Computed values

Task: estimate the DFT-PBEsol result for a neutral Mo vacancy (site 2 of 3) in Hf2Ta3Mo3C8 (P1) (32-atom cell, from the pure elements).
Answer: formation energy 2.88 eV

Q: What does TM give for a (1 1 0)-oriented surface of VMo₈ intermetallic (I4/mmm, No. 139) (13.2 Å thick layer) (remark: doubtful: it includes the strain energy of another functional's geometry)?
A: The surface energy per unit area is 3.28 J m-2.

Task: estimate the PET-OMat-S (machine-learned potential) result for Si replacing Ir (Si_Ir) in tetragonal VIr (1 out of 16).
Answer: ΔE_sub -0.08 eV

Q: What does DFT (r2SCAN) give for Al2 Ga3 N2 P3 (I-4m2, No. 119)?
A: The directionally averaged hole effective mass (harmonic mean) is 0.277 mₑ.

Task: estimate the DFT (r2SCAN) result for Hf replacing Ti (HfTi) (next to 3 Al, 12 Mn and 1 Ti) in Ti₃Mn₈Al intermetallic (P3m1, No. 156) (1 out of 9).
Answer: ΔE_sub 0.21 eV

Q: What does DFT (r2SCAN) give for neutral antisite Ga on the Mn sublattice (GaMn) (site 1 of 2) in indium manganese gallium oxide (InMn₂GaO₆) (R3, No. 146) (supercell of 40 atoms)?
A: The average outward breathing displacement of the defect's nearest neighbours is 0.056 angstrom and the largest displacement magnitude among host-lattice atoms is 0.086 angstrom.

Task: estimate the DFT (LDA) result for a thin (010)-oriented layer of nickel tin antimonide (Ni₂SnSb) (about 10 Å thick, orientation given in the ordered crystal's axes, with indium in place of the outermost tin).
Answer: work function φ 4.38 eV

Task: estimate the DFT-PBEsol result for an ultrathin sheet of indium gallium telluride (InGaTe₂).
Answer: calculated largest Eg near the Fermi energy 1.359 eV and calculated energy separation between the highest filled and lowest empty states 1.359 eV

Q: What does MACE-MPA-0 (machine-learned potential) give for Pb2CdSe2Te (P-3m1)?
A: The lowest optical phonon frequency at Γ (imaginary shown as negative) is 33.47 cm^-1.

Task: estimate the DFT (r2SCAN) result for V2RhC (P63/mmc).
Answer: lattice parameter a 2.853 angstrom, unit-cell parameter c 12.89 angstrom, density ρ 7.924 g/cc, ⟨dNN⟩ 2.165 angstrom and smallest interatomic separation 2.000 angstrom

Task: estimate the DFT (LDA) result for a (1 1 0)-oriented surface of yttrium scandium indium nitride (YScIn₂N₄) (P4mm, No. 99) (7.0 Å thick layer) (remark: doubtful: it includes the strain energy of another functional's geometry).
Answer: surface energy per unit area 1.12 J m-2

Q: What does DFT-PBEsol give for PuZnPd intermetallic (Imma, No. 74)?
A: The volume is 17.9 A^3/atom.

Task: estimate the MACE-MPA-0 (machine-learned potential) result for a (0 1 0)-oriented surface of rubidium palladium sulfide (Rb₂Pd₃S₄) (Fddd, No. 70) (8.0 Å thick layer).
Answer: surface energy per unit area 0.68 J m-2

Task: estimate the hybrid DFT (HSE06) result for a (1 1 0)-oriented surface of Mg₅In₄Al intermetallic (P4/mmm, No. 123) (4.5 Å thick layer).
Answer: work function φ 3.80 eV

Task: estimate the hybrid DFT (HSE06) result for Se replacing O (Se_O) in scheelite-type LuVO₄ (I4₁/a, No. 88) (dopant: Se, 6.25%).
Answer: calculated largest Eg near the Fermi energy 2.279 eV and calculated energy separation between the highest filled and lowest empty states 2.279 eV
Experimentally, undoped LuVO4 (I41/amd) has a band gap of 3.8 eV (single crystal).

Task: estimate the DFT (r2SCAN) result for N substituting for O (next to 1 Hf, 2 La and 1 Sr) in SrLa2HfO6 (R3) (1 in 18).
Answer: total magnetic moment per cell 1 μ_B and largest on-site spin moment 0.721 μ_B